When B2CSe (space group I-42d) is calculated with RPA@r²SCAN, the formation energy is 0.0 eV per atom.

We ran AM05 on Sr2Pd3ZnGa4 (space group P-4m2) (remark: doubtful: it includes the strain energy of another functional's geometry) and found that its formation energy is -0.6 eV per atom.

We ran DFT (PBEsol) on Cu3InSb2 (space group Cmcm) and found that its formation energy is 0.0 eV per atom.

When Na2BaSiSe4 (space group I-42m) is calculated with MS2 (remark: doubtful: it includes the strain energy of another functional's geometry), the formation energy is -1.3 eV per atom.

We ran PET-OMat-S (machine-learned potential) on HfTi2Si3 (space group P-1) and found that its formation energy is -0.8 eV per atom.

When Zr2BC (space group Cmcm) is calculated with r2SCAN meta-GGA, the formation energy is -0.9 eV per atom.

When NbCr3CN3 (space group P3m1) is calculated with PET-OMat-S (machine-learned potential), the formation energy is -0.5 eV per atom.

We ran WC on SnGeSi4N8 (space group Pm) (remark: doubtful: it includes the strain energy of another functional's geometry) and found that its formation energy is -0.8 eV per atom.